Simulation summary

cotunnite HfO2 (Pnma), As substituting for O (3-fold site), 1 in 16; rMS-RPBEl; calculated gap between filled and empty levels: 0.573 eV
In₃Ir₂(0001) surface (P3̄m1, #164), 22.0 Å slab; DFT-LDA; surface energy: 1.34 J/m²
ScMg₄Ca₃(1 1 0) surface (P4/mmm, #123), 5.3 Å slab; r²SCAN; mean distance to the nearest neighbour: 3.172 Å; distance between the film's outermost nuclei: 4.304 Å; shortest distance between two atoms: 2.933 Å
ScSbSe2Te (P1), Br substituting for Te (next to 2 Sb and 1 Sc), 1 in 6; DFT-LDA (remark: doubtful: it includes the strain energy of another functional's geometry); substitution energy: -0.29 eV
Ga4Al2P3As3 (P-4m2); PET-MAD-S 1.6+D3(BJ) (machine-learned potential); elastic constant C44: 57.59 GPa; Poisson's ratio (Hill average): 0.249; Vickers hardness (empirical estimate): 6.704 GPa
GaLa₃O (P4/mmm, #123), point defect Hᵢ (q = 0), 25-atom simulation cell; HSE; density of states within about 0.4 eV of the Fermi level: 0.665 states/eV per atom
CdGa4Bi4S (R3m); r²SCAN+D4; volume: 30.3 Å³ per atom
Mo₈W₂Ta(1 1 0) surface (C2/m, #12), 8.3 Å slab; HSE (remark: doubtful: it includes the strain energy of another functional's geometry); surface energy: 3.64 J/m²
GaN, (110) film, ~8 Å thick, outermost Ga replaced by In; GGA-PBEsol; density of states within about 0.2 eV of the Fermi level: 0.146 states/eV per atom
SnPd₂BaSb (P4/nmm, #129); HISS; density of states within about 0.4 eV of the Fermi level: 0.407 states/eV per atom
Nb4SnSe8 (F-43m), (001) surface, 10.5 Å film; HSE (remark: doubtful: it includes the strain energy of another functional's geometry); surface energy: 0.10 J/m²
Cd₂Ge₂As₃P (C2, #5); r²SCAN; density: 5.290 g/cm³; mean distance to the nearest neighbour: 2.439 Å; lattice constant a: 12.60 Å; lattice constant b: 5.948 Å; lattice constant c: 5.907 Å; β of the conventional cell: 117.4 °